We ran r²SCAN+rVV10 on a surface Hf atom (bonded to 7 O; 1.6 Å below the adsorbate-free surface's top heavy atom) beside intact adsorbed NMe3 on (-111)-oriented monoclinic HfO2 after surface hydroxylation (2.3 × 10¹⁴ terminal and 2.3 × 10¹⁴ bridging OH groups/cm²) (surface coverage 0.76 nm⁻²) and found that its minimum bond distance r_min(Hf–O) is 2.10 Å and its maximum bond distance r_max(Hf–O) is 2.30 Å.